First-principles data

r2SCAN on HSE06 geometries predicts that Pd on the Al site in α-alumina (charge -2, spin 1/2, about C1 symmetry, nucleus: Pd with 6 O at 2.07 to 2.43 Å, part of the defect and with the most spin) (remark: transition-metal guests' couplings missed their lab check; the orbital term is left out, and may be large) has an isotropic hyperfine constant a_iso of palladium-105 of 122 MHz and a Pd-105 anisotropic hf coupling b (A_parallel = a_iso + 2b) of -42.6 MHz.